DFT results

[ωB97M-V/C-PCM//B3LYP-D4] cleavage of the Si–N bond in the silicon nitride model cluster Si(OH)F2-NHSiH3 by aqueous HF2⁻ in the presence of NH4⁺, microsolvated by 3 additional H2O, c(preassociated etchant) = 1 mol/L, associative path (remark: this method missed its lab check): Gibbs energy of the third reaction intermediate (adduct) minus the summed Gibbs energies of the individual reactants at 25 °C = -14.2 kJ mol⁻¹, free-energy change at 25 °C on going from the separated reactants to the fourth transition state (in which Si–N breaks and H is transferred) = 2.2 kJ mol⁻¹, G_rel of the product complex (25 °C, reference: infinitely separated reactants) = -37.1 kJ mol⁻¹
[ωB97M-V/SMD//B3LYP-D4] Si-O bond-breaking step in wet etching of SiO2 (modeled by the SiF3-OSi(OH)3 cluster) by liquid water, extra explicit H2O: 2, medium: pure water, mechanism: associative (remark: this method missed its lab check): Gibbs energy of the third reaction intermediate (adduct) minus the summed Gibbs energies of the individual reactants at 25 °C = 24.9 kJ mol⁻¹, ΔG(isolated reactants → Si–O cleavage TS4) at 25 °C = 34.4 kJ mol⁻¹, G_rel of the product complex (25 °C, reference: infinitely separated reactants) = 17.6 kJ mol⁻¹
[ωB97M-V/SMD//B3LYP-D4] Si–N bond cleavage in Si(NHSiH3)2F-NHSiH3 (silicon nitride cluster model) via acid hydrolysis with aqueous H3O⁺, explicit solvation by 3 further H2O, 1 mol dm⁻³ etchant, by an associative mechanism (remark: this method missed its lab check): Gibbs energy of the third reaction intermediate (adduct) minus the summed Gibbs energies of the individual reactants at 25 °C = 32.1 kJ mol⁻¹, relative Gibbs energy of intermediate 4 (adduct, 25 °C, separated reactants taken as zero) = 6.8 kJ mol⁻¹
[ωB97M-V/C-PCM//B3LYP-D4] cleavage of the Si–N bond in the silicon nitride model cluster Si(NH2)2(OH)-N(SiH3)2 by aqueous HF2⁻ in the presence of NH4⁺, microsolvated by 3 additional H2O, c(preassociated etchant) = 1 mol/L, associative path (remark: this method missed its lab check): Gibbs energy of the third reaction intermediate (adduct) minus the summed Gibbs energies of the individual reactants at 25 °C = -56.9 kJ mol⁻¹, TS4 Gibbs energy ΔG referenced to the separate reactants at 25 °C (transfer of hydrogen) = 2.2 kJ mol⁻¹, relative Gibbs energy of intermediate 4 (adduct, 25 °C, separated reactants taken as zero) = -7.0 kJ mol⁻¹, ΔG(TS5) vs. separated reactants (H transfer, 25 °C) = 26.4 kJ mol⁻¹, free energy of intermediate 5 (adduct) at 25 °C with respect to the separated reactants = 2.1 kJ mol⁻¹, Gibbs free energy of TS6 (Si-N bond cleavage) relative to the separated reactants at 25 °C = 12.8 kJ mol⁻¹
[r2SCAN-D4/SMD//B3LYP-D4] aqueous etch step in which HF breaks the Si-O bond of the Ga-silicate cluster SiF3-OGa(OH)2(H2O), explicit solvation by 3 further H2O, 1 mol dm⁻³ etchant, by an associative mechanism (remark: this method missed its lab check; includes the metal's uptake of water; the metal may hold too few waters; forms with a further bridge, which can be much lower, were left out): Gibbs energy of the third reaction intermediate (adduct) minus the summed Gibbs energies of the individual reactants at 25 °C = -34.7 kJ mol⁻¹, relative Gibbs energy of intermediate 4 (adduct, 25 °C, separated reactants taken as zero) = -32.3 kJ mol⁻¹, relative Gibbs energy of transition state 5 (Si–O scission, 25 °C, separated reactants = 0) = 0.0 kJ mol⁻¹, G_rel of the product complex (25 °C, reference: infinitely separated reactants) = -17.0 kJ mol⁻¹
[ωB97M-V/C-PCM//B3LYP-D4] breaking of the Si-O bond of Si(NH2)(OH)2-OSiH3 by a pair of HF in water (silicon oxynitride cluster model), microsolvated by 3 additional H2O, c(preassociated etchant) = 1 mol/L, associative path (remark: this method missed its lab check): Gibbs energy of the third reaction intermediate (adduct) minus the summed Gibbs energies of the individual reactants at 25 °C = -25.1 kJ mol⁻¹, ΔG(isolated reactants → Si–O cleavage TS4) at 25 °C = -18.5 kJ mol⁻¹, G_rel of the product complex (25 °C, reference: infinitely separated reactants) = -51.9 kJ mol⁻¹
[ωB97M-V/C-PCM//B3LYP-D4] the aqueous cleavage of the Si-O bond of SiF3-OSiH3 (a cluster model of SiO2) by NH2OH (by its O), 3 further explicit waters, etchant at 1 mol/L, associative path (remark: this method missed its lab check): Gibbs energy of the third reaction intermediate (adduct) minus the summed Gibbs energies of the individual reactants at 25 °C = -4.5 kJ mol⁻¹, relative Gibbs energy of intermediate 4 (adduct, 25 °C, separated reactants taken as zero) = 30.6 kJ mol⁻¹, free energy of intermediate 5 (adduct) at 25 °C with respect to the separated reactants = 18.1 kJ mol⁻¹, Gibbs free energy of TS6 (Si-O bond cleavage) relative to the separated reactants at 25 °C = 28.6 kJ mol⁻¹, G_rel of the product complex (25 °C, reference: infinitely separated reactants) = -1.3 kJ mol⁻¹
[ωB97M-V/SMD//B3LYP-D4] reaction of the HF2⁻ anion with ScCl2(H2O)–OSc(OH)2(H2O) (model compound for Sc2O3) that cleaves the Sc–O linkage in water, microsolvated by 3 extra waters, 1 mol/L etchant, metal binds the entering ligand first (remark: this method missed its lab check; includes the metal's uptake of water; the metal may hold too few waters; forms with a further bridge, which can be much lower, were left out): Gibbs free energy of the third intermediate (bond intact, new non-water ligand on the metal) relative to the separated reactants at 25 °C = -138.1 kJ mol⁻¹, ΔG(isolated reactants → Sc–O cleavage TS4) at 25 °C = -119.2 kJ mol⁻¹, G_rel of the product complex (25 °C, reference: infinitely separated reactants) = -149.7 kJ mol⁻¹
[PBE0-D3(BJ)/SMD//B3LYP-D4] aqueous reaction SiF3-NHSi(NH2)3 + HF + H3O⁺ (Si–N cleavage, silicon nitride cluster model), microsolvated by 3 additional H2O, c(preassociated etchant) = 1 mol/L, associative path (remark: this method missed its lab check): Gibbs energy of the third reaction intermediate (adduct) minus the summed Gibbs energies of the individual reactants at 25 °C = -83.4 kJ mol⁻¹, relative Gibbs energy of intermediate 4 (adduct, 25 °C, separated reactants taken as zero) = -73.9 kJ mol⁻¹, relative Gibbs energy of transition state 5 (Si–N scission, 25 °C, separated reactants = 0) = -65.3 kJ mol⁻¹, G_rel of the product complex (25 °C, reference: infinitely separated reactants) = -99.1 kJ mol⁻¹
[r2SCAN-D4/SMD//B3LYP-D4] SiH(NH2)2-H + HO2⁻ reaction in water oxidizing the Si-H bond (cluster model of hydrogen-rich nitride or polysilazane), 3 additional explicit water molecules, 1 M etchant, stepwise oxidation (remark: this method missed its lab check): Gibbs energy of the third reaction intermediate (adduct) minus the summed Gibbs energies of the individual reactants at 25 °C = -32.6 kJ mol⁻¹, Gibbs energy of the fourth transition state relative to the separated reactants (H-O forms, Si-H breaks, O-O breaks and H transfer, 25 °C) = 6.6 kJ/mol, G_rel of the product complex (25 °C, reference: infinitely separated reactants) = -440.0 kJ mol⁻¹
[PBE0-D3(BJ)/SMD//B3LYP-D4] Si–Si bond rupture on H₂O attack in aqueous medium (silicon represented by the cluster SiF3–SiH(SiH3)2), extra explicit H2O: 3, medium: pure water, mechanism: associative (remark: this method missed its lab check): Gibbs energy of the third reaction intermediate (adduct) minus the summed Gibbs energies of the individual reactants at 25 °C = 6.5 kJ mol⁻¹, Gibbs energy of the fourth transition state relative to the separated reactants (Si-Si breaks and 2 H transfers, 25 °C) = 74.2 kJ/mol, G_rel of the product complex (25 °C, reference: infinitely separated reactants) = -66.1 kJ mol⁻¹
[ωB97M-V/SMD//B3LYP-D4] aqueous-phase Mo–O bond scission in the MoO3 cluster model MoO2(OH)-OMoO2OH by CH3COOH, microsolvated by 3 extra waters, 1 mol/L etchant, metal binds the entering ligand first (remark: this method missed its lab check; includes the metal's uptake of water; the metal may hold too few waters; forms with a further bridge, which can be much lower, were left out): Gibbs free energy of the third intermediate (bond intact, new non-water ligand on the metal) relative to the separated reactants at 25 °C = 10.9 kJ mol⁻¹, G_rel of the product complex (25 °C, reference: infinitely separated reactants) = 14.7 kJ mol⁻¹
[r2SCAN-D4/SMD//B3LYP-D4] reaction in water of the HF2⁻ anion with the silicon nitride model compound SiF3-N(SiH3)2 to break the Si–N bond, explicit solvation by 2 further H2O, 1 mol dm⁻³ etchant, by an associative mechanism (remark: this method missed its lab check): Gibbs energy of the third reaction intermediate (adduct) minus the summed Gibbs energies of the individual reactants at 25 °C = -67.1 kJ mol⁻¹, ΔG(isolated reactants → Si–N cleavage TS4) at 25 °C = -56.4 kJ mol⁻¹, G_rel of the product complex (25 °C, reference: infinitely separated reactants) = -78.9 kJ mol⁻¹